1. BGaAlP₃ in P3m1, #156: vdW-DF-cx enthalpy of formation -0.26 eV atom⁻¹
2. CdRhNiTl in F-43m, #216: RPA@r2SCAN enthalpy of formation 0.02 eV atom⁻¹
3. SrCa3Pt6Cu2 in R3m: r2SCAN meta-GGA enthalpy of formation -0.86 eV atom⁻¹
4. CdGa₂Te₄ in R-3m, #166: TM (remark: doubtful: it includes the strain energy of another functional's geometry) enthalpy of formation -0.25 eV atom⁻¹